DFT results

With HSE06 hybrid DFT, we obtain for rhombohedral LuFrSe2 in R-3m, No. 166 a unit-cell parameter a of 4.197 Å, a c-axis length of 25.40 Å, a density of 7.149 g cm⁻³, a nearest-neighbor distance averaged over all atoms of 3.054 Å and a closest atom–atom distance of 2.858 Å. Calculations on lead at the indium position (PbIn) (site 4 of 5) in trigonal GaIn5Te4Se2 in P3m1, No. 156 (substituted fraction x = 1/15) with r2SCAN meta-GGA yield a substitutional energy of 0.07 eV. Calculations on a neutral copper monovacancy (VCu) (next to 12 Cu) in cubic Cu7Ge in Fm-3m, No. 225 (32-atom simulation cell) with DFT (PBEsol) yield a density of states within about 0.4 eV of the Fermi energy of 0.288 states/eV per atom. Calculations on a neutral H interstitial in Sr4CaS5 in I4/mmm (30-atom cell, from the pure elements) with optPBE-vdW (remark: doubtful: it includes the strain energy of another functional's geometry) yield an E_f of 1.96 eV.